First-principles data

* Sr2MnGaTe5 (Cmc21): r2SCAN+rVV10 main component V_zz of the EFG tensor at Mn 1.53 ×10²¹ V/m², quadrupole asymmetry parameter for manganese 0.23, abs(C_Q) for Mn 12.2 MHz, Mn NQR frequency ν_NQR (highest line) 3.62 MHz, main component V_zz of the EFG tensor at Ga -2.51 ×10²¹ V/m², quadrupole asymmetry parameter for gallium 0.86
* Sc₁₀Ga₃Ge₃ (P6̄2m): DFT (r2SCAN) main component V_zz of the EFG tensor at Ga 8.28 ×10²¹ V/m², quadrupole asymmetry parameter for gallium 0.13, abs(C_Q) for Ga 34.2 MHz, Ga NQR frequency ν_NQR (highest line) 17.2 MHz, main component V_zz of the EFG tensor at Ge 8.63 ×10²¹ V/m², quadrupole asymmetry parameter for germanium 0.07
* Ba₃Mn₂WO₉ (P3̄m1): r2SCAN+U main component V_zz of the EFG tensor at Mn -0.33 ×10²¹ V/m², quadrupole asymmetry parameter for manganese 0.00, abs(C_Q) for Mn 2.65 MHz, Mn NQR frequency ν_NQR (highest line) 0.795 MHz, main component V_zz of the EFG tensor at W 0.41 ×10²¹ V/m², quadrupole asymmetry parameter for tungsten 0.00
* K₂InSb (Pbcm): r2SCAN+rVV10 main component V_zz of the EFG tensor at In 2.39 ×10²¹ V/m², quadrupole asymmetry parameter for indium 0.17, abs(C_Q) for In 44.7 MHz, In NQR frequency ν_NQR (highest line) 7.43 MHz, main component V_zz of the EFG tensor at Sb -19.5 ×10²¹ V/m², quadrupole asymmetry parameter for antimony 0.34
* C10H20F2N2O2Si2 (P21/c): r2SCAN+rVV10 main component V_zz of the EFG tensor at O 10.2 ×10²¹ V/m², quadrupole asymmetry parameter for oxygen 0.97, abs(C_Q) for O 6.30 MHz, O NQR frequency ν_NQR (highest line) 1.67 MHz, main component V_zz of the EFG tensor at F 9.85 ×10²¹ V/m², quadrupole asymmetry parameter for fluorine 0.07
* HfTiTaNb (P4mm): DFT (r2SCAN) main component V_zz of the EFG tensor at Hf -7.12 ×10²¹ V/m², quadrupole asymmetry parameter for hafnium 0.00, abs(C_Q) for Hf 580 MHz, Hf NQR frequency ν_NQR (highest line) 124 MHz, main component V_zz of the EFG tensor at Ti 0.42 ×10²¹ V/m², quadrupole asymmetry parameter for titanium 0.00
* Y₃ZnAl₃Si₂ (P6̄2m): DFT (r2SCAN) main component V_zz of the EFG tensor at Y 3.48 ×10²¹ V/m², quadrupole asymmetry parameter for yttrium 0.20, main component V_zz of the EFG tensor at Zn -1.90 ×10²¹ V/m², quadrupole asymmetry parameter for zinc 0.00, abs(C_Q) for Zn 5.61 MHz, Zn NQR frequency ν_NQR (highest line) 1.68 MHz
* Ra₂CdRuO₆ (Fm3̄m): DFT (r2SCAN) main component V_zz of the EFG tensor at Ra -5.53 ×10²¹ V/m², quadrupole asymmetry parameter for radium 0.00, main component V_zz of the EFG tensor at Cd -0.55 ×10²¹ V/m², quadrupole asymmetry parameter for cadmium 0.01, main component V_zz of the EFG tensor at Ru -6.91 ×10²¹ V/m², quadrupole asymmetry parameter for ruthenium 0.00
* ZnNb₆S₈ (P3̄): DFT (r2SCAN) main component V_zz of the EFG tensor at Zn -0.86 ×10²¹ V/m², quadrupole asymmetry parameter for zinc 0.00, abs(C_Q) for Zn 2.55 MHz, Zn NQR frequency ν_NQR (highest line) 0.765 MHz, main component V_zz of the EFG tensor at Nb -3.32 ×10²¹ V/m², quadrupole asymmetry parameter for niobium 0.43
* Eu₂IrGa₃ (P6₃/mmc): DFT (r2SCAN) main component V_zz of the EFG tensor at Eu 11.2 ×10²¹ V/m², quadrupole asymmetry parameter for europium 0.05, abs(C_Q) for Eu 246 MHz, Eu NQR frequency ν_NQR (highest line) 73.6 MHz, main component V_zz of the EFG tensor at Ga -8.47 ×10²¹ V/m², quadrupole asymmetry parameter for gallium 0.06
* Ca₈Zn₂Sn (Imm2): DFT (r2SCAN) main component V_zz of the EFG tensor at Zn 1.56 ×10²¹ V/m², quadrupole asymmetry parameter for zinc 0.05, abs(C_Q) for Zn 4.61 MHz, Zn NQR frequency ν_NQR (highest line) 1.38 MHz, main component V_zz of the EFG tensor at Sn -3.22 ×10²¹ V/m², quadrupole asymmetry parameter for tin 0.44
* Nb3Fe8Ga (R3m): DFT (r2SCAN) main component V_zz of the EFG tensor at Ga -0.35 ×10²¹ V/m², quadrupole asymmetry parameter for gallium 0.00, abs(C_Q) for Ga 1.43 MHz, Ga NQR frequency ν_NQR (highest line) 0.715 MHz
* Ca3Sb2 (P-3m1): r2SCAN+rVV10 main component V_zz of the EFG tensor at Sb 1.27 ×10²¹ V/m², quadrupole asymmetry parameter for antimony 0.00, abs(C_Q) for Sb 16.7 MHz, Sb NQR frequency ν_NQR (highest line) 5.00 MHz
* Ca10InNb5O24 (P1): DFT (r2SCAN) main component V_zz of the EFG tensor at In -2.41 ×10²¹ V/m², quadrupole asymmetry parameter for indium 0.66, abs(C_Q) for In 44.9 MHz, In NQR frequency ν_NQR (highest line) 7.22 MHz
* YPt₅Ge (P4/mmm): DFT (r2SCAN) main component V_zz of the EFG tensor at Y -1.51 ×10²¹ V/m², quadrupole asymmetry parameter for yttrium 0.00, main component V_zz of the EFG tensor at Ge 2.01 ×10²¹ V/m², quadrupole asymmetry parameter for germanium 0.00, abs(C_Q) for Ge 9.50 MHz, Ge NQR frequency ν_NQR (highest line) 1.58 MHz
* NH₄Ho(SO₄)₂·H₂O (P2₁/c): DFT (r2SCAN) main component V_zz of the EFG tensor at N -0.94 ×10²¹ V/m², quadrupole asymmetry parameter for nitrogen 0.59, abs(C_Q) for N 0.465 MHz, N NQR frequency ν_NQR (highest line) 0.418 MHz
* LuCoGe₂ (Cmcm): DFT (r2SCAN) main component V_zz of the EFG tensor at Lu 9.85 ×10²¹ V/m², quadrupole asymmetry parameter for lutetium 0.15, abs(C_Q) for Lu 831 MHz, Lu NQR frequency ν_NQR (highest line) 178 MHz, main component V_zz of the EFG tensor at Co 0.30 ×10²¹ V/m², quadrupole asymmetry parameter for cobalt 0.08
* SnVSe2 (P63/mmc): DFT (r2SCAN) main component V_zz of the EFG tensor at Sn 12.9 ×10²¹ V/m², quadrupole asymmetry parameter for tin 0.08, main component V_zz of the EFG tensor at V -4.16 ×10²¹ V/m², quadrupole asymmetry parameter for vanadium 0.54, abs(C_Q) for V 5.23 MHz, V NQR frequency ν_NQR (highest line) 1.09 MHz
* NaLiBa₂H₆ (Fm3̄m): DFT (r2SCAN) main component V_zz of the EFG tensor at Na 0.00 ×10²¹ V/m², main component V_zz of the EFG tensor at Li 0.00 ×10²¹ V/m², main component V_zz of the EFG tensor at Ba 0.00 ×10²¹ V/m², main component V_zz of the EFG tensor at H 0.168 ×10²¹ V/m², quadrupole asymmetry parameter for hydrogen 0.00, abs(C_Q) for H 0.012 MHz
* Gd₂GeAt₂ (P3̄m1): r2SCAN+rVV10 main component V_zz of the EFG tensor at Gd 0.00 ×10²¹ V/m², main component V_zz of the EFG tensor at Ge 0.34 ×10²¹ V/m², quadrupole asymmetry parameter for germanium 0.00, abs(C_Q) for Ge 1.61 MHz, Ge NQR frequency ν_NQR (highest line) 0.268 MHz, main component V_zz of the EFG tensor at At 9.50 ×10²¹ V/m²
* Ba2In4GaAl3 (P-4m2): DFT (r2SCAN) main component V_zz of the EFG tensor at Ba 3.18 ×10²¹ V/m², quadrupole asymmetry parameter for barium 0.23, abs(C_Q) for Ba 18.1 MHz, Ba NQR frequency ν_NQR (highest line) 9.15 MHz, main component V_zz of the EFG tensor at Ga -6.32 ×10²¹ V/m², quadrupole asymmetry parameter for gallium 0.00
* Ta₂NiTe₆ (C2/m): r2SCAN+rVV10 main component V_zz of the EFG tensor at Ni -8.10 ×10²¹ V/m², quadrupole asymmetry parameter for nickel 0.22, abs(C_Q) for Ni 31.7 MHz, Ni NQR frequency ν_NQR (highest line) 16.0 MHz, main component V_zz of the EFG tensor at Ta 7.43 ×10²¹ V/m², quadrupole asymmetry parameter for tantalum 0.28
* Hf₂NbAg (P4/mmm): DFT (r2SCAN) main component V_zz of the EFG tensor at Hf 8.57 ×10²¹ V/m², quadrupole asymmetry parameter for hafnium 0.00, abs(C_Q) for Hf 699 MHz, Hf NQR frequency ν_NQR (highest line) 150 MHz, main component V_zz of the EFG tensor at Nb 10.7 ×10²¹ V/m², quadrupole asymmetry parameter for niobium 0.00
* Mg6PdCd2 (P-62m): DFT (r2SCAN) main component V_zz of the EFG tensor at Pd 0.59 ×10²¹ V/m², quadrupole asymmetry parameter for palladium 0.00, abs(C_Q) for Pd 9.41 MHz, Pd NQR frequency ν_NQR (highest line) 2.82 MHz, main component V_zz of the EFG tensor at Cd 6.47 ×10²¹ V/m², quadrupole asymmetry parameter for cadmium 0.00
* LaMnGe₃ (Cmmm): DFT (r2SCAN) main component V_zz of the EFG tensor at La -0.73 ×10²¹ V/m², quadrupole asymmetry parameter for lanthanum 0.82, abs(C_Q) for La 3.66 MHz, La NQR frequency ν_NQR (highest line) 0.727 MHz, main component V_zz of the EFG tensor at Mn 2.95 ×10²¹ V/m², quadrupole asymmetry parameter for manganese 0.00
* NaAg(NO₂)₂ (Fdd2): DFT (r2SCAN) main component V_zz of the EFG tensor at Na 0.35 ×10²¹ V/m², quadrupole asymmetry parameter for sodium 0.12, abs(C_Q) for Na 0.877 MHz, Na NQR frequency ν_NQR (highest line) 0.439 MHz, main component V_zz of the EFG tensor at Ag -14.2 ×10²¹ V/m², quadrupole asymmetry parameter for silver 0.38
* Ca2Zn5Al3 (Ibam): DFT (r2SCAN) main component V_zz of the EFG tensor at Ca 1.08 ×10²¹ V/m², quadrupole asymmetry parameter for calcium 0.03, abs(C_Q) for Ca 1.07 MHz, Ca NQR frequency ν_NQR (highest line) 0.229 MHz
* Sr₃La₃Zn₂RuO₁₂ (Cm): DFT (r2SCAN) main component V_zz of the EFG tensor at Ru 7.01 ×10²¹ V/m², quadrupole asymmetry parameter for ruthenium 0.04, abs(C_Q) for Ru 78.0 MHz, Ru NQR frequency ν_NQR (highest line) 23.4 MHz
* Nb3PdCu (I4mm): DFT (r2SCAN) main component V_zz of the EFG tensor at Pd -1.74 ×10²¹ V/m², quadrupole asymmetry parameter for palladium 0.00, abs(C_Q) for Pd 27.8 MHz, Pd NQR frequency ν_NQR (highest line) 8.34 MHz, main component V_zz of the EFG tensor at Cu -0.51 ×10²¹ V/m², quadrupole asymmetry parameter for copper 0.00
* KU(BO3)2 (R-3): r2SCAN+U main component V_zz of the EFG tensor at K -0.28 ×10²¹ V/m², quadrupole asymmetry parameter for potassium 0.00, abs(C_Q) for K 0.408 MHz, K NQR frequency ν_NQR (highest line) 0.204 MHz, main component V_zz of the EFG tensor at B 2.64 ×10²¹ V/m², quadrupole asymmetry parameter for boron 0.00
* AgInF₄ (C2/c): DFT (r2SCAN) main component V_zz of the EFG tensor at Ag -3.70 ×10²¹ V/m², quadrupole asymmetry parameter for silver 0.93, main component V_zz of the EFG tensor at In 9.90 ×10²¹ V/m², quadrupole asymmetry parameter for indium 0.64, abs(C_Q) for In 185 MHz, In NQR frequency ν_NQR (highest line) 29.8 MHz
* CaCo2Ga2 (I4/mmm): DFT (r2SCAN) main component V_zz of the EFG tensor at Ca -2.31 ×10²¹ V/m², quadrupole asymmetry parameter for calcium 0.00, abs(C_Q) for Ca 2.28 MHz, Ca NQR frequency ν_NQR (highest line) 0.488 MHz, main component V_zz of the EFG tensor at Co 1.88 ×10²¹ V/m², quadrupole asymmetry parameter for cobalt 0.00